formula, space group, system, method, remark, result
rutile SnO2, P42/mnm, "Nb on Sn's site next to Zn on Sn's site, charge 0, spin 1/2, about Cs symmetry, nucleus: Sn with 6 O at 2.01 to 2.14 Å, 2.14 Å from the atom with the most spin", PBEsol on HSE06 geometries, -, local spin population from Voronoi analysis -0.005 electrons
4H-silicon carbide, -, "Rh on the Si site (RhSi), 4H polytype, charge 0, spin 1/2, on the hexagonal site of Si, about Cs symmetry, nucleus: Si with 4 C at 1.87 to 1.89 Å, 3.12 Å from the atom with the most spin, mean of 2 alike", PBEsol on HSE06 geometries, -, local spin population from Voronoi analysis 0.025 electrons
α-germanium, -, "Zn at an interstitial site (Zn_i), at the measured lattice, charge +1, spin 1/2, about Td symmetry, nucleus: Ge with 4 Ge at 2.44 to 2.45 Å, 8.5 Å from the atom with the most spin, mean of 12 alike", HSE, probably depends on the cell's size, local spin population from Voronoi analysis 0.003 electrons
zinc blende gallium phosphide, -, "Te on the P site paired with a Ga monovacancy (TeP–VGa), charge +1, spin 3/2, about C3v symmetry, nucleus: P with 3 Ga at 2.35 to 2.37 Å, with the most spin, mean of 3 alike", HSE, the ground state is unsure, local spin population from Voronoi analysis 0.655 electrons; atomic s spin population ρ_s (PAW sphere) 0.022 electrons; p-projected spin magnetization within the atom's PAW sphere 0.343 electrons; d contribution to the site's PAW-sphere spin magnetisation -0.001 electrons
hexagonal lanthanum oxide, -, "Ni on the La site (NiLa), charge +1, spin 2, about Cs symmetry, nucleus: Ni with 4 O at 1.86 to 1.93 Å, part of the defect and with the most spin", r²SCAN on HSE06 geometries, "a lower, rearranged state exists", local spin population from Voronoi analysis 1.965 electrons
monoclinic hafnium oxide, -, "Sr on the Hf site paired with an O monovacancy (SrHf–VO), charge +1, spin 1/2, on the O site with 3 Hf at a mean 2.08 Å, about C1 symmetry, nucleus: Hf with 7 O at 2.04 to 2.26 Å, 2.21 Å from the atom with the most spin", PBEsol on HSE06 geometries, this charge is never the stable one, local spin population from Voronoi analysis -0.007 electrons
alpha-quartz SiO2, P3221, "Hf on Si's site next to Zr on Si's site, charge +1, spin 1/2, about C1 symmetry, nucleus: Si with 4 O at 1.60 to 1.62 Å, 3.28 Å from the atom with the most spin", r²SCAN on HSE06 geometries, -, local spin population from Voronoi analysis 0.000 electrons
hafnium silicate (HfSiO4), I41/amd, "Al on the Si site paired with P on the Si site (AlSi–PSi), charge +1, spin 1/2, about Cs symmetry, nucleus: Al with 4 O at 1.70 to 1.81 Å, part of the defect, 1.81 Å from the atom with the most spin", PBEsol on HSE06 geometries, -, local spin population from Voronoi analysis -0.005 electrons
rutile titanium dioxide, -, "Os on the Ti site (OsTi), charge +1, spin 3/2, about D2h symmetry, nucleus: O with 3 Ti at 1.89 to 2.01 Å, 4.61 Å from the atom with the most spin, mean of 4 alike", r²SCAN on HSE06 geometries, -, local spin population from Voronoi analysis 0.002 electrons
sapphire (alumina), -, "Si on the Al site paired with Zr on the Al site (SiAl–ZrAl), charge +1, spin 1/2, about C1 symmetry, nucleus: Si with 6 O at 1.69 to 1.91 Å, part of the defect, 3.31 Å from the atom with the most spin", DD-PBE0 on HSE06 geometries, this charge is never the stable one, local spin population from Voronoi analysis 0.010 electrons
diamond cubic silicon, Fd-3m, "substitutional Zn impurity paired with Ni at an interstitial site (Zn_Si–Ni_i), charge -1, spin 1/2, about Cs symmetry, nucleus: Ni with 5 Si at 2.30 to 2.34 Å and 1 Zn at 2.38 Å, part of the defect and with the most spin", r²SCAN on HSE06 geometries, -, local spin population from Voronoi analysis 0.234 electrons
β-silicon nitride, -, "Re on the Si site (ReSi), charge 0, spin 1/2, about Cs symmetry, nucleus: Si with 4 N at 1.72 to 1.73 Å, 5.28 Å from the atom with the most spin, mean of 2 alike", PBEsol on HSE06 geometries, -, local spin population from Voronoi analysis 0.001 electrons
HfZrO4, Pc, "Ti on Hf's site next to interstitial H, polar orthorhombic phase, Hf and Zr in alternate (001) planes, charge -2, spin 1/2, about C1 symmetry, nucleus: Ti with 7 O at 2.05 to 2.51 Å, part of the defect and with the most spin", DD-PBE0 on HSE06 geometries, -, local spin population from Voronoi analysis 0.912 electrons
bixbyite In2O3, Ia-3, "Mo on In's site next to interstitial F, charge 0, spin 1, on the In site with 6 O at a mean 2.19 Å, about C1 symmetry, nucleus: Mo with 6 O at 1.96 to 2.17 Å and 1 F at 2.07 Å, part of the defect and with the most spin", HSE, -, local spin population from Voronoi analysis 1.653 electrons; atomic s spin population ρ_s (PAW sphere) 0.007 electrons; p-projected spin magnetization within the atom's PAW sphere 0.001 electrons; d contribution to the site's PAW-sphere spin magnetisation 1.502 electrons; f-orbital spin population in the atom's PAW sphere 0.002 electrons
zinc blende SiGe, -, "Fe on the Si site (FeSi), an ordered alloy, charge -2, spin 2, about Td symmetry, nucleus: Si with 4 Ge at 2.38 to 2.40 Å, 3.94 Å from the atom with the most spin, mean of 12 alike", PBEsol on HSE06 geometries, a mean over unlike nuclei or directions, local spin population from Voronoi analysis 0.024 electrons
cubic diamond (carbon), -, "substitutional Ti impurity (TiC), charge +1, spin 1/2, about C1 symmetry, nucleus: C with 3 C at 1.46 to 1.53 Å and 1 Ti at 1.81 Å, 1.81 Å from the atom with the most spin, the lower in isotropic coupling's size of 2 such", r²SCAN on HSE06 geometries, -, local spin population from Voronoi analysis 0.104 electrons
antiferrodistortive strontium titanate, -, "Pd on the Ti site (PdTi), charge -2, spin 1, about Ci symmetry, nucleus: Pd with 6 O at 2.12 Å, part of the defect and with the most spin", r²SCAN on HSE06 geometries, some of the distortion may be the host's own, local spin population from Voronoi analysis 1.309 electrons
wurtzite aluminum nitride, P63mc, "Ru on the Al site (RuAl), charge 0, spin 1/2, about C1 symmetry, nucleus: Ru with 4 N at 2.01 to 2.10 Å, part of the defect and with the most spin", DD-PBE0 on HSE06 geometries, -, local spin population from Voronoi analysis 0.695 electrons
monoclinic zirconia, -, "Ti on the Zr site paired with an O monovacancy (TiZr–VO), charge +1, spin 1/2, on the O site with 3 Zr at a mean 2.09 Å, about C1 symmetry, nucleus: Zr with 6 O at 2.00 to 2.25 Å, 3.59 Å from the atom with the most spin", r²SCAN on HSE06 geometries, -, local spin population from Voronoi analysis 0.036 electrons
C-type yttrium oxide, -, "Fe on the Y site (FeY), charge +1, spin 2, on the Y site with 6 O at a mean 2.28 Å, about Ci symmetry, nucleus: Y with 6 O at 2.25 to 2.43 Å, 3.48 Å from the atom with the most spin, mean of 2 alike", PBEsol on HSE06 geometries, -, local spin population from Voronoi analysis 0.005 electrons
cubic gallium arsenide, -, "O on the As site paired with Sn on the Ga site (OAs–SnGa), charge +1, spin 1/2, about C3v symmetry, nucleus: As with 4 Ga at 2.44 to 2.46 Å, 4.81 Å from the atom with the most spin, mean of 3 alike", DD-PBE0 on HSE06 geometries, this charge is never the stable one, local spin population from Voronoi analysis 0.001 electrons
zircon-type ZrSiO4, -, "P on the Si site paired with an O monovacancy (PSi–VO), charge 0, spin 1/2, about Cs symmetry, nucleus: P with 3 O at 1.60 to 1.63 Å, part of the defect, 3.08 Å from the atom with the most spin", DD-PBE0 on HSE06 geometries, -, local spin population from Voronoi analysis 0.101 electrons
cubic indium phosphide, F-43m, "Ge on the P site (GeP), charge 0, spin 1/2, about C1 symmetry, nucleus: Ge with 4 In at 2.57 to 2.70 Å, part of the defect and with the most spin", DD-PBE0 on HSE06 geometries, sensitive to the k-mesh, local spin population from Voronoi analysis 0.267 electrons
wurtzite GaN, P63mc, "Mn on Ga's site next to interstitial H, charge +1, spin 2, about Cs symmetry, nucleus: Mn with 4 N at 1.89 to 2.43 Å, 1 H at 1.94 Å and 2 Ga at 2.72 Å, part of the defect and with the most spin", HSE, -, local spin population from Voronoi analysis 3.709 electrons; atomic s spin population ρ_s (PAW sphere) 0.052 electrons; p-projected spin magnetization within the atom's PAW sphere 0.042 electrons; d contribution to the site's PAW-sphere spin magnetisation 3.585 electrons